First-principles data

ScGe2BiSe5 (P3m1), +1% biaxial strain in the (0001) plane
functional: rev-vdW-DF2
strain perpendicular to the (0001) plane: -0.942 %